First-principles data

Task: estimate the r2SCAN result for a substitutional copper impurity at the zinc site (CuZn) in ZnSe (most favourable atomic arrangement for each defect charge) (remark: not checked against measurements).
Answer: isotropic elastic dipole in charge state -1 with the Fermi level at the VBM (positive for lattice expansion) -2.2 eV

Q: What does RPBE give for Be on Nb's site in Nb (space group Im-3m) (remark: the same calculation in PBEsol missed its lab check)?
A: The isotropic elastic dipole (positive for lattice expansion) is -7.6 eV.

Q: What does r2SCAN give for a substitutional titanium impurity at the aluminum site (TiAl) in AlAs (most favourable atomic arrangement for each defect charge) (remark: not checked against measurements)?
A: The isotropic elastic dipole in charge state -1 with the Fermi level at the VBM (positive for lattice expansion) is 3.9 eV.

Task: estimate the HSE06 result for a substitutional molybdenum impurity at the gallium site (MoGa) in GaAs (most favourable atomic arrangement for each defect charge).
Answer: isotropic elastic dipole in charge state +1 with the Fermi level at the VBM (positive for lattice expansion) 2.2 eV

Task: estimate the r2SCAN result for a substitutional cobalt impurity at the indium site (CoIn) in InP (most favourable atomic arrangement for each defect charge).
Answer: isotropic elastic dipole in charge state -1 with the Fermi level at the VBM (positive for lattice expansion) -7.6 eV